Q: What does optB88-vdW give for caesium uranate [No. 139] (+1.5% biaxial strain in the (001) plane)?
A: The calculated bandgap is 1.8 eV.

Q: What does PBEsol give for SiCoGe [No. 62] (+2% uniaxial strain along [010], other dimensions held)?
A: The calculated bandgap is 0.0 eV.

Task: estimate the HSE06 result for Fr2NiF6 [No. 225] (+0.75% biaxial strain in the (001) plane).
Answer: calculated bandgap 4.5 eV

Task: estimate the evGW0@r²SCAN result for Mg2CdZnTe4 [Cm] (-0.5% uniaxial strain along [001]).
Answer: calculated bandgap 2.8 eV

Task: estimate the HSE06 result for La3NbO7 [No. 62].
Answer: calculated bandgap 4.6 eV
Measurements on La3NbO7 (phase not stated) find a band gap of 3.9 eV (powder).

Task: estimate the MS-B86bl result for Zr2InN MAX phase (+4.5% shear strain between [0001] and [1-100]).
Answer: calculated bandgap 0.0 eV

Task: estimate the PBEsol+DMFT result for Fe3Au5 [No. 10] (remark: not the ground state).
Answer: calculated bandgap 0.0 eV

Task: estimate the HSE06 result for Zn6S3SeTe2 [No. 8].
Answer: calculated bandgap 1.7 eV

Task: estimate the HISS result for MgNi2Te3 [No. 182] (+1.6% biaxial strain in the (0001) plane).
Answer: calculated bandgap 0.0 eV

Q: What does HSE06 give for Sr2LuInTe4 [No. 74] (C2/m order with 62% unlike pairs)?
A: The calculated bandgap is 0.0 eV.

Task: estimate the revTPSS result for ScAg4Sn [No. 216].
Answer: calculated bandgap 0.0 eV

Task: estimate the HSE06 result for FeNi7B4 [No. 35] (+3% shear strain between [001] and [010]).
Answer: calculated bandgap 0.0 eV

Q: What does WC give for Ba2TlPCl2 [P-6m2] (+4.5% biaxial strain in the (0001) plane, other dimensions held)?
A: The calculated bandgap is 0.5 eV.

Q: What does TPSS give for V2Mn [No. 139]?
A: The calculated bandgap is 0.0 eV.

Q: What does HSE06 give for SrN6 [No. 11] (+1.5% uniaxial strain along [100])?
A: The calculated bandgap is 5.2 eV.

Task: estimate the HSE06 result for Ag2HgSiS2Se2 [No. 5].
Answer: calculated bandgap 1.3 eV